First-principles data

Compound; Symmetry; System; Theory; Remark; Result
ordered In0.5Ga0.5As; -; indium recoil atom, CuAu-ordered ZB, knock-on atom with 4 As neighbours, 144-atom box at 0 K, near-[-1-1-1] recoil (≈3° off), 67° off the nearest bond, undeflected path passing 2.1 Å from the As atom 4.3 Å ahead, single 9.09 eV recoil run; r²SCAN molecular dynamics; may be off, as a trajectory didn't conserve energy well; excess potential energy over the defect-free crystal at t = 840.73 fs 5.89 eV
AlAs; F-43m, cubic; aluminum recoil atom, primary knock-on atom with 4 bonds to As, given 22.6 eV of kinetic energy along [-1 -0.72 0.65], 11° from head-on with a bonded neighbor, aimed 0.5 Å wide of the As atom 2.4 Å ahead, one 144-atom simulation at 0 K; r²SCAN molecular dynamics; -; "excess potential energy over the defect-free crystal at t = 405.6 fs 14.12 eV; excess potential energy over the defect-free crystal at t = 611.2 fs 13.10 eV; excess potential energy over the defect-free crystal at t = 913.08 fs 11.70 eV"
Sb2Te3; -; tellurium recoil atom, tetradymite structure, 6-fold coordinated by Sb, 140-atom supercell at 0 K, r2SCAN+rVV10 lattice constants, recoil ~3° from [0001] and 48° from a bond direction, impact parameter 2.4 Å with the Sb atom 2.1 Å ahead, single trajectory at 10.9 eV recoil energy; r²SCAN; not checked against measurements; highest potential energy of any trajectory frame, referenced to the ideal crystal 9.28 eV
InGaZnO4; -; oxygen recoil atom, layered, ordered Ga/Zn sites, lattice constants b < a < c, 2 Ga + 2 Zn neighbours, 182 atoms, T = 0 K, PKA direction [0.54 1 0.46], 52° from the nearest bond direction, impact parameter 1.1 Å on the In atom 4.6 Å along the path, single run with E_PKA = 14.3 eV; r²SCAN; "not checked against measurements; may be off, as a trajectory didn't conserve energy well; may depend on the k-points and the cell's size"; highest potential energy of any trajectory frame, referenced to the ideal crystal 11.26 eV
GaP; F-43m; recoiling P atom, bonded to 4 Ga, 144-atom cell at 0 K, kicked along [0.75 0.4 1], 54° from pointing at a bonded neighbour, on a line that passes 1.3 Å from the P atom 3.6 Å ahead, one trajectory after a recoil of 14.3 eV; HSE06 on r²SCAN geometries; not checked against measurements; highest potential energy of any trajectory frame, referenced to the ideal crystal 12.51 eV
Si2N2O; -; silicon recoil atom, sinoite-type, a > b > c, 3 N + 1 O coordinated site, 200 atoms, T = 0 K, PKA direction [-1 -0.34 0.94], 36° off the closest bond, passing 0.9 Å from the N atom 3.8 Å ahead, one run with a 32.6 eV recoil; r²SCAN molecular dynamics; -; "excess potential energy over the defect-free crystal at t = 3.76 fs 6.77 eV; excess potential energy over the defect-free crystal at t = 5.31 fs 9.50 eV; excess potential energy over the defect-free crystal at t = 7.89 fs 9.47 eV; excess potential energy over the defect-free crystal at t = 10.9 fs 11.87 eV; excess potential energy over the defect-free crystal at t = 16.58 fs 14.68 eV; excess potential energy over the defect-free crystal at t = 24.26 fs 18.36 eV"
HfO2; -; recoiling O atom, monoclinic baddeleyite structure, axes a < b < c, β = 99°, bonded to 3 Hf, 192-atom cell at 0 K, kicked about 3° off [100], 34° from pointing at a bonded neighbour, on a line that passes 1.1 Å from the O atom 2.8 Å ahead, one trajectory after a recoil of 27.1 eV; r²SCAN molecular dynamics; -; "excess potential energy over the defect-free crystal at t = 27.69 fs 16.18 eV; excess potential energy over the defect-free crystal at t = 42.15 fs 17.33 eV; excess potential energy over the defect-free crystal at t = 62.41 fs 16.37 eV; excess potential energy over the defect-free crystal at t = 93.14 fs 17.49 eV; excess potential energy over the defect-free crystal at t = 138.98 fs 15.27 eV; excess potential energy over the defect-free crystal at t = 208.72 fs 14.53 eV"